Computed values

r2SCAN+U predicts that triclinic iron(III) metaphosphate (No. 2) has a ΔE_f of -2.2 eV per atom.
r2SCAN+rVV10 predicts that C8H11ClCoN3O5P (C2/m) has a ΔE_f of -0.6 eV per atom.
r2SCAN gives orthorhombic SrAuZn2Sn (No. 44) a ΔE_f of -0.5 eV per atom.
r2SCAN gives tetragonal YGe2NbO8 (No. 119) a ΔE_f of -2.5 eV per atom.